Simulation summary

With DFT (r2SCAN), we obtain for YCoAl₄ in #51 a real part ε_1 of the complex permittivity for 633 nm light of -0.65 and an optical dielectric constant (imaginary part, 633 nm) of 27.

Calculations on TaNiRh in #194 with DFT (r2SCAN) yield a real part ε_1 of the complex permittivity for 633 nm light of 7.8 and an optical dielectric constant (imaginary part, 633 nm) of 17.

Calculations on Pt₅TlP in #123 with DFT (r2SCAN) yield a real part ε_1 of the complex permittivity for 633 nm light of 3.2 and an optical dielectric constant (imaginary part, 633 nm) of 29.

Calculations on WFeRhIr in #119 with DFT (r2SCAN) yield a real part ε_1 of the complex permittivity for 633 nm light of 13 and an optical dielectric constant (imaginary part, 633 nm) of 34.

Calculations on La₂RhPd in #11 with DFT (r2SCAN) yield a real part ε_1 of the complex permittivity for 633 nm light of 5.1 and an optical dielectric constant (imaginary part, 633 nm) of 23.

With DFT (r2SCAN), we obtain for MgNiSn in #62 a real part ε_1 of the complex permittivity for 633 nm light of -2.4 and an optical dielectric constant (imaginary part, 633 nm) of 10.

Calculations on Sc₅MgZn₄ in #123 with DFT (r2SCAN) yield a real part ε_1 of the complex permittivity for 633 nm light of -2.3 and an optical dielectric constant (imaginary part, 633 nm) of 17.

With r²SCAN+rVV10, we obtain for Ba₁₀Sb₄O₃ in #139 a real part ε_1 of the complex permittivity for 633 nm light of 8.0 and an optical dielectric constant (imaginary part, 633 nm) of 2.3.

With DFT (r2SCAN), we obtain for LaMgAg₂Al₂ in #164 a real part ε_1 of the complex permittivity for 633 nm light of 0.39 and an optical dielectric constant (imaginary part, 633 nm) of 14.

With r²SCAN+rVV10, we obtain for BaLaPdSe3 in Cmcm a real part ε_1 of the complex permittivity for 633 nm light of 6.2 and an optical dielectric constant (imaginary part, 633 nm) of 2.2.

With DFT (r2SCAN), we obtain for LaAg₆Sn₆ in #71 a real part ε_1 of the complex permittivity for 633 nm light of -12 and an optical dielectric constant (imaginary part, 633 nm) of 24.

Calculations on Pd3Sn2Se2 in R-3m with DFT (r2SCAN) yield a real part ε_1 of the complex permittivity for 633 nm light of 2.0 and an optical dielectric constant (imaginary part, 633 nm) of 23.

Calculations on La₂Pd₃PtIn₂ in #156 with DFT (r2SCAN) yield a real part ε_1 of the complex permittivity for 633 nm light of -4.4 and an optical dielectric constant (imaginary part, 633 nm) of 8.1.

With DFT (r2SCAN), we obtain for LaMgGa₂Al₂ in #164 a real part ε_1 of the complex permittivity for 633 nm light of -8.7 and an optical dielectric constant (imaginary part, 633 nm) of 24.

Calculations on RhSi in P21/c with DFT (r2SCAN) yield a real part ε_1 of the complex permittivity for 633 nm light of 12 and an optical dielectric constant (imaginary part, 633 nm) of 20.

Calculations on Zr₅Ru₄Ga in #123 with DFT (r2SCAN) yield a real part ε_1 of the complex permittivity for 633 nm light of 4.6 and an optical dielectric constant (imaginary part, 633 nm) of 27.